| Crystal | Space group | Case | Functional | Remark | ω_max(Γ) [cm-1] |
|---|---|---|---|---|---|
| PbGe8Si3 | P3m1 | under 2 GPa pressure | r2SCAN meta-GGA | without LO-TO splitting | 401 |
| AgAuCuTaTe4 | P222 | - | HSE06 hybrid DFT | without LO-TO splitting | 211 |